Computed values

- Rb2Sb4S7 (space group #14): r2SCAN+rVV10 mean Bader effective charge QB of Rb 0.84 e, mean Bader effective charge QB of Sb 1.19 e, mean Bader effective charge QB of S -0.92 e
- K4OI2 (space group #139): r2SCAN+rVV10 mean Bader effective charge QB of K 0.79 e, mean Bader effective charge QB of O -1.52 e, mean Bader effective charge QB of I -0.83 e
- C8H16Br4S4Sn (space group Cmcm): r2SCAN+rVV10 mean Bader effective charge QB of Sn 1.72 e, mean Bader effective charge QB of C -0.09 e, mean Bader effective charge QB of H 0.07 e, mean Bader effective charge QB of S 0.00 e, mean Bader effective charge QB of Br -0.52 e
- Li6Bi2O7 (space group #14): r2SCAN mean Bader effective charge QB of Li 0.90 e, mean Bader effective charge QB of Bi 2.18 e, mean Bader effective charge QB of O -1.39 e